GeSi3 (space group #156), ε = -1.5% along [0001], all other strain components zero; DFT (r2SCAN); electron band mass: 0.27 m_0
BaMg2Sb2 (space group #164); AM05; electron band mass: 0.32 m_0
P2Sr2Zn (space group #139); WC; electron band mass: 0.45 m_0
delafossite YCuO2 (space group R-3m); DFT (r2SCAN); electron band mass: 0.68 m_0
ZrSiC2 (space group P3m1); DFT (r2SCAN) (remark: doubtful); electron band mass: 0.26 m_0
Br2Cl4Cs2Sn (space group #139); optB88-vdW; electron band mass: 0.44 m_0
PtS (space group #131), -1.5% [001] uniaxial strain; DFT-PBEsol; electron band mass: 1.12 m_0
ceria (CeO2) (space group Fm-3m); DFT (r2SCAN) (remark: doubtful); electron band mass: 3.27 m_0
cubic CdF2, ε_biax = +0.8% in the (001) plane; DFT (r2SCAN); electron band mass: 0.40 m_0 [observed: unstrained CdF2 (Fm-3m): electron mass = 0.4 m_e]
Ca2ZnAs2 (space group I4/mmm); TASK (remark: doubtful); electron band mass: 0.47 m_0
zinc-blende CdTe (space group F-43m); PBE+D3(BJ); electron band mass: 0.06 m_0 [observed: electron mass = 0.11 m_e (density-of-states)]
B1 CaS, ε = +2.4% along [001], all other strain components zero; DFT-PBE (remark: doubtful); electron band mass: 0.43 m_0